{"compound": "SnS-structured monolayer SnSiSeTe with Si and Te uppermost and Sn and Se lowermost", "system": "relaxed from a polar start", "method": "HSE06 on r²SCAN+rVV10 geometries", "remark": "not checked against measurements; another form is lower than the polar one", "valence band edge with respect to the vacuum above, at 0.80 of the distance from Γ to X [eV]": -4.526, "conduction band minimum relative to the vacuum above (at 0.11 of the way from Y to S) [eV]": -3.730}
{"compound": "reaction of Si(NH2)F2-NHSiH3 (Si3N4 cluster model) with two HF in water to break the Si–N bond", "system": "3 further explicit waters, etchant at 1 mol/L, its parts already together, associative path", "method": "ωB97M-V/SMD//B3LYP-D4", "remark": "this method missed its lab check", "relative electronic energy of intermediate 3 (adduct, separated reactants as zero) [kJ/mol]": -205.4, "ΔEel(separated reactants → product complex) [kJ/mol]": -206.9}
{"compound": "In vacancy close to the In0.5Ga0.5As(110)/Al2O3 interface", "system": "2.6 Å into the In0.5Ga0.5As from interface 2, the lower (110) face of In0.5Ga0.5As against Al2O3, at a site bonded to 4 As, Fermi level at the VBM of In0.5Ga0.5As, against tetragonal In", "method": "hybrid DFT (HSE06)", "remark": "one site in one model; includes a wider rearrangement of the stack; the carrier is trapped on other atoms nearby; the defect moves or rebonds away from this site; not converged with the cell's size; an unsure charge correction; a hybrid's energy for a metal is a doubtful reference; not checked against measurements", "formation energy of the defect with charge q = -2 [eV]": 2.20}
{"compound": "diamond cubic Si", "space_group": "Fd-3m", "system": "Ga on Si's site next to interstitial Mn, net spin 5 μB at charge +1 and 4 μB at charge 0", "method": "hybrid DFT (HSE06)", "remark": "the carrier changes its orbital on the way; such barriers missed their lab check, and real ones can be far lower", "non-radiative electron-capture barrier by Marcus theory, starting from charge state +1 [eV]": 0.10, "activation barrier for capture of a hole at charge 0, Marcus model [eV]": 2.06}
{"compound": "bare Nb(110) surface", "system": "ordered monolayer of the thiol C4H10S (R-SH → RS* + ½ H2, R = butyl), 5.21 molecules per nm², 2 per cell", "method": "optB88-vdW on rev-vdW-DF2 geometries", "remark": "not checked against measurements; noisy by about 0.05 eV", "substrate work function before coating [eV]": 4.71}
{"compound": "near-interface Si vacancy in Si2N2O/Si(001)", "system": "3.5 Å into the Si from interface 1, at a site bonded to 4 Si", "method": "HISS", "remark": "one site in one model; a nearby site is lower; a lower state of another sort isn't counted; a broken-symmetry spin state; the same calculation in HSE06 missed its lab check", "0/-1 trap level above the silicon valence band edge [eV]": 1.07}
{"compound": "bare NiAl(110)", "system": "ordered monolayer of the sulfonic acid C12H26O3S (R-SO3H → RSO3* + ½ H2, R = dodecyl)", "method": "BEEF-vdW on rev-vdW-DF2 geometries", "remark": "not checked against measurements; a small difference, which magnifies errors", "reaction energy ΔEr per molecule inserted into the monolayer (from 3.46 to 4.33 molecules/nm², negative if downhill) [eV]": -2.2}
{"compound": "HfZrO4", "space_group": "Pc", "system": "Si on Hf's site next to Si on Hf's site, polar orthorhombic phase, Hf and Zr in alternate (001) planes, charge +1, spin 1/2, about C1 symmetry, nucleus: O with 1 Si at 1.81 Å and 2 Zr at 2.33 to 2.66 Å, with the most spin", "method": "DD-PBE0 on HSE06 geometries", "remark": "a lower, rearranged state exists", "isotropic ¹⁷O hyperfine constant A_iso [MHz]": -45.3, "anisotropic ¹⁷O hyperfine coupling constant b (A∥ = a + 2b) [MHz]": -111, "electric quadrupole interaction constant eQV_zz/h of O-17 [MHz]": -9.94, "spin density integrated over the atom's Voronoi cell [electrons]": 0.696}
{"compound": "a-In–Ga–Zn–O with cation ratio In:Ga:Zn = 2:3:1", "system": "Zn atom (bonded to 4 O; 2.87 Å from the defect) at interstitial H (charge -1; as H on metal; nearest metals Ga at 1.7 Å, In at 2.2 Å, Ga at 2.8 Å, Zn at 2.9 Å and In at 3.0 Å)", "method": "DFT (r2SCAN)", "remark": "such values missed their lab check; a learned potential made the glass; usually not the lowest form at this charge; includes a lasting rearrangement of the glass", "⁶⁷Zn quadrupole coupling C_Q (eQV_zz/h) [MHz]": 17.6, "quadrupole asymmetry parameter η": 0.34}
{"compound": "IGZO", "space_group": "P2/m", "system": "Li–W defect pair (Li_Zn–W_In), Ga and Zn ordered in rows, charge 0, spin 1, on the In site with 6 O at a mean 2.19 Å, about C1 symmetry, nucleus: In with 6 O at 2.15 to 2.25 Å, 3.3 Å from the atom with the most spin", "method": "hybrid DFT (HSE06)", "remark": "sensitive to the k-mesh; the isotropic part lacks core polarization", "isotropic part of the ¹¹⁵In hyperfine interaction [MHz]": 292, "¹¹⁵In anisotropic HF coupling A_aniso (A∥ = A_iso + 2A_aniso) [MHz]": 3.09}
{"compound": "heavily carbon-doped BP (F-43m, 1.3×10²¹ dopant atoms/cm³ on 3.12% of the boron sites)", "system": "periodic array of neutral dopants, at the undoped r2SCAN lattice, no spin-orbit coupling", "method": "DFT (r2SCAN)", "remark": "not checked against measurements; the Fermi level is uncertain", "Fermi level position above the CBM [eV]": 0.229}
{"compound": "TaN(100) (cubic, clean, distorted)", "system": "C atom (bonded to 2 H, C and Al, and to Ta of the surface; one of 2 alike) of intact adsorbed AlEt3, coverage 0.65 per nm²", "method": "r²SCAN ΔSCF on r²SCAN+rVV10 geometries", "remark": "not checked against measurements; the thin slab distorts; the surface is metastable, as it has a lower form; the slab is probably too thin, so it may be 0.4 eV off", "core-level C 1s binding-energy shift (relative to C bonded to 2 H, C and Al in gaseous AlEt3, after adding the adsorbate-free surface's work function) [eV]": -1.35, "initial-state part of the C 1s shift (relative to C bonded to 2 H, C and Al in gaseous AlEt3, after adding the adsorbate-free surface's work function) [eV]": 0.86, "final-state (screening) part of the C 1s shift (relative to C bonded to 2 H, C and Al in gaseous AlEt3, after adding the adsorbate-free surface's work function) [eV]": -2.21}